Calculated properties

hafnium disilicide [#15], In substitutional on Hf, site fraction 1/10
functional: MS-PBEl
DOS near EF (about ±0.4 eV): 0.275 states/eV per atom

2H-NbSe2 [P63/mmc], Mg substituting for Nb, 1 in 8
functional: r2SCAN+D3(BJ)
DOS near EF (about ±0.4 eV): 0.572 states/eV per atom

ScOsGe [P-62m], neutral Os vacancy, 27-atom cell
functional: HISS
DOS near EF (about ±0.4 eV): 0.224 states/eV per atom

TiMo3STe7 [#6]
functional: hybrid DFT (HSE06)
DOS near EF (about ±0.4 eV): 0.312 states/eV per atom

MnIr3Al2 [P4/mmm], Pb substituting for Al, 1 in 8
functional: DFT-LDA
DOS near EF (about ±0.4 eV): 0.442 states/eV per atom
degree of spin polarisation around EF: 1.62 %
net spin magnetic moment per cell: 0.102 μB
largest on-site spin moment: 3.493 μB

ordered In0.625Ga0.375Te [#139]
functional: DFT (r2SCAN)
DOS near EF (about ±0.4 eV): 0.391 states/eV per atom

Y2Ir3AuSi4 [#21], neutral Si vacancy defect (site 2 of 3), 40-atom supercell
functional: hybrid DFT (HSE06)
DOS near EF (about ±0.4 eV): 0.433 states/eV per atom

PdCuZn2 [P4/mmm], Pt substituting for Pd, 1 in 8
functional: r2SCAN+D3(BJ)-ATM
DOS near EF (about ±0.4 eV): 0.306 states/eV per atom

VHf2TaC4 [R-3m], Ti substituting for Hf, 1 in 8
functional: DFT (r2SCAN)
DOS near EF (about ±0.4 eV): 0.322 states/eV per atom

BaTi4O6 [P4/mmm], neutral Ti vacancy (5-fold site), 33-atom cell
functional: HSEsol
DOS near EF (about ±0.4 eV): 0.226 states/eV per atom

Ni5Sb2 [#2], Sn substitutional on Sb (10-fold site), site fraction 1/8
functional: HSE12
DOS near EF (about ±0.4 eV): 0.379 states/eV per atom

L21 TiCo2Al, Nb substitutional on Ti, site fraction 1/8
functional: DFT (r2SCAN)
DOS near EF (about ±0.4 eV): 0.345 states/eV per atom
degree of spin polarisation around EF: 86.08 %
net spin magnetic moment per cell: 9 μB
largest on-site spin moment: 0.879 μB